First-principles data

orthorhombic tristrontium diarsenide (space group Pnma, orthorhombic) by r2SCAN+rVV10 -> mean on-site force constant Φii of Sr 68 N/m, mean on-site force constant Φii of As 73 N/m
double perovskite OsLa2NaO6 by DFT-r2SCAN -> mean on-site force constant Φii of Na 92 N/m, mean on-site force constant Φii of La 169 N/m, mean on-site force constant Φii of Os 627 N/m, mean on-site force constant Φii of O 175 N/m
cubic GaMn5Se8 (space group F-43m, cubic) by DFT-r2SCAN -> mean on-site force constant Φii of Mn 101 N/m, mean on-site force constant Φii of Ga 108 N/m, mean on-site force constant Φii of Se 95 N/m
cubic barium dichloride (space group Fm-3m, cubic) by r2SCAN+rVV10 -> mean on-site force constant Φii of Ba 71 N/m, mean on-site force constant Φii of Cl 47 N/m
monoclinic PdSrBaO3 (space group C2/m, monoclinic) by DFT-r2SCAN -> mean on-site force constant Φii of Ba 111 N/m, mean on-site force constant Φii of Sr 116 N/m, mean on-site force constant Φii of Pd 300 N/m, mean on-site force constant Φii of O 130 N/m
monoclinic ZnSeF (space group C2, monoclinic) by DFT-r2SCAN -> mean on-site force constant Φii of Zn 154 N/m, mean on-site force constant Φii of Se 139 N/m, mean on-site force constant Φii of F 109 N/m
LaCuTeS (space group P21/c) by DFT-r2SCAN -> mean on-site force constant Φii of La 101 N/m, mean on-site force constant Φii of Cu 56 N/m, mean on-site force constant Φii of Te 96 N/m, mean on-site force constant Φii of S 107 N/m
monoclinic Cu2SiS3 by DFT-r2SCAN -> mean on-site force constant Φii of Cu 68 N/m, mean on-site force constant Φii of Si 263 N/m, mean on-site force constant Φii of S 179 N/m
monoclinic Ga6Sr5O14 (space group P21/c, monoclinic) by DFT-r2SCAN -> mean on-site force constant Φii of Sr 120 N/m, mean on-site force constant Φii of Ga 374 N/m, mean on-site force constant Φii of O 210 N/m
hexagonal GaMnLa3Se7 (space group P63, hexagonal) by r2SCAN+rVV10 -> mean on-site force constant Φii of La 102 N/m, mean on-site force constant Φii of Mn 63 N/m, mean on-site force constant Φii of Ga 163 N/m, mean on-site force constant Φii of Se 99 N/m
triclinic CH2N4 (space group P1, triclinic) by r2SCAN+rVV10 -> mean on-site force constant Φii of C 896 N/m, mean on-site force constant Φii of H 218 N/m, mean on-site force constant Φii of N 660 N/m
Ba2Te3 (space group P-1) by r2SCAN+rVV10 -> mean on-site force constant Φii of Ba 54 N/m, mean on-site force constant Φii of Te 58 N/m
tetragonal cerium(III) oxychloride (space group P4/nmm, tetragonal) by r2SCAN+U -> mean on-site force constant Φii of Ce 184 N/m, mean on-site force constant Φii of O 144 N/m, mean on-site force constant Φii of Cl 55 N/m
monoclinic Mg4SrBa3F16 (space group Cm, monoclinic) by DFT-r2SCAN -> mean on-site force constant Φii of Ba 118 N/m, mean on-site force constant Φii of Sr 101 N/m, mean on-site force constant Φii of Mg 203 N/m, mean on-site force constant Φii of F 96 N/m
tetragonal MnCsF4 (space group P4/n, tetragonal) by r2SCAN+U -> mean on-site force constant Φii of Cs 34 N/m, mean on-site force constant Φii of Mn 413 N/m, mean on-site force constant Φii of F 112 N/m
orthorhombic SrBaSi (space group Pnma, orthorhombic) by DFT-r2SCAN -> mean on-site force constant Φii of Ba 40 N/m, mean on-site force constant Φii of Sr 60 N/m, mean on-site force constant Φii of Si 54 N/m
monoclinic AgScC2O6 (space group C2/c, monoclinic) by DFT-r2SCAN -> mean on-site force constant Φii of Ag 69 N/m, mean on-site force constant Φii of Sc 214 N/m, mean on-site force constant Φii of C 888 N/m, mean on-site force constant Φii of O 406 N/m
Ag2InAlSe4 (space group I-4) by r2SCAN+rVV10 -> mean on-site force constant Φii of Ag 49 N/m, mean on-site force constant Φii of In 141 N/m, mean on-site force constant Φii of Al 168 N/m, mean on-site force constant Φii of Se 130 N/m
triclinic Ge4Se3S (space group P-1, triclinic) by r2SCAN+rVV10 -> mean on-site force constant Φii of Ge 93 N/m, mean on-site force constant Φii of Se 105 N/m, mean on-site force constant Φii of S 105 N/m
cubic NiBiSe (space group P213, cubic) by DFT-r2SCAN -> mean on-site force constant Φii of Bi 114 N/m, mean on-site force constant Φii of Ni 101 N/m, mean on-site force constant Φii of Se 106 N/m
hexagonal VCsBr3 (space group P63/mmc, hexagonal) by r2SCAN+U+rVV10 -> mean on-site force constant Φii of Cs 22 N/m, mean on-site force constant Φii of V 130 N/m, mean on-site force constant Φii of Br 64 N/m
hexagonal SnCrO2 (space group P63/mmc, hexagonal) by r2SCAN+U -> mean on-site force constant Φii of Cr 329 N/m, mean on-site force constant Φii of Sn 106 N/m, mean on-site force constant Φii of O 187 N/m
BaCuAs (space group P63/mmc) by r2SCAN+rVV10 -> mean on-site force constant Φii of Ba 69 N/m, mean on-site force constant Φii of Cu 63 N/m, mean on-site force constant Φii of As 100 N/m
Sr2YGaS5 (space group Cmc21) by DFT-r2SCAN -> mean on-site force constant Φii of Sr 71 N/m, mean on-site force constant Φii of Y 149 N/m, mean on-site force constant Φii of Ga 171 N/m, mean on-site force constant Φii of S 108 N/m